Simulation summary

| Compound | Symmetry | System | Theory | Remark | Magnetic moment per atom [μB/atom] |
|---|---|---|---|---|---|
| Co3Mn2Al2Ni | P-4m2 | - | WC | - | 1.11 |
| ZrCrSi4C6 | Pmm2 | -3% uniaxial strain along [001], other dimensions held | DFT (PBEsol) | - | 0.00 |
| CuFeS2 | P-4m2 | on the lattice of CuAlS2 | r2SCAN meta-GGA | - | 1.11 |
| MoAu5 | Cmmm | in the MoRh5 lattice | optB86b-vdW | - | 0.14 |
| ferric chloride | - | free-standing 2D crystal | DFT (PBEsol) | not the ground state | 1.25 |
| Zr2MoCoIr2Si3 | Amm2 | - | DFT (PBEsol) | - | 0.04 |
| CoPt2Pd | P4/mmm | - | DFT-LDA | - | 0.70 |
| Cu3MnSe2S2 | Cmm2 | - | DFT (PBEsol) | - | 0.25 |